Compound  Symmetry  System  Functional  Remark  Result
BAs  -  Be migration by the interstitial mechanism, zinc-blende, charge +2  r2SCAN  this method missed its lab check  migration barrier (in all three dimensions) 1.22 eV
SiC  -  Co migration by the interstitial mechanism, 4H, charge +1, unpaired electrons: 2  RPA+ on r2SCAN's orbitals  this method missed its lab check  migration barrier (within the (0 0 1) plane) 2.05 eV
Ga2O3  C2/m  Pt_i diffusion, β-phase, q=0  HSE06  -  migration barrier (along [0 1 0]) 0.92 eV
Al2O3  C2/m  diffusion of the N_O-V_O complex, θ-phase, q=+1  HSE06  -  migration barrier (along [0 1 0]) 2.97 eV; top of the highest hop in which the guest moves 2.68 eV
HfO2  -  Si_i diffusion, polar orthorhombic, q=+4  HSE06  this method missed its lab check  migration barrier (along [0 0 1]) 1.96 eV
AlN  -  Be_i diffusion, wurtzite, q=+2  r2SCAN  The lowest form's or the saddle's largest moves, in the smaller cell and then in HSE06, add up to over 0.8 Å, so HSE06's value is less sure; this method missed its lab check  migration barrier (within the (0 0 1) plane) 0.94 eV
NaH  -  H vacancy (V_H) diffusion, rock-salt, q=+1  HSE06  -  migration barrier (one hop, over the shortest distance, 3.39 Å) 0.48 eV
LaAlO3  -  N_i diffusion, rhombohedral, q=-1  RPA+ on HSE06's orbitals  this method missed its lab check  migration barrier (in all three dimensions) 1.24 eV